DFT results

antipolar orthorhombic (Pbca) ZrO2 with La on 6.25% of the cation sites, Si on 3.12% of the cation sites and compensating vacancies on 1.56% of the O sites, stress-free, one quasi-random Zr29La2SiO63 cell; r2SCAN+rVV10; effective coordination number of La 6.9; mean bond length of La 2.394 Å; effective coordination number of Zr 6.6; mean bond length of Zr 2.145 Å; effective coordination number of Si 4.0; mean bond length of Si 1.679 Å